Simulation summary

According to r2SCAN, an orthorhombic NbSc2C3(001) slab [Immm] has a work function of 4.2 eV.
According to r2SCAN, monoclinic PbZnP8 [P2_1/m] has a bulk modulus of 47 GPa.
At the r2SCAN level, Sn4Sb [I41/a] shows a formation energy of 0.1 eV/atom.
At the r2SCAN+rVV10 level, a monoclinic CuTeSeI(001) slab [P2_1/c] shows an ionization potential of 5.5 eV.